Simulation summary

## PtMnTe (R3m, rhombohedral), -1.5% uniaxial strain along [1-100], other dimensions held
SOGGA results
density of states N(E) averaged over approximately EF ± 0.4 eV: 0.305 states/eV per atom
highest spin magnetic moment among all atomic sites: 4.075 μ_B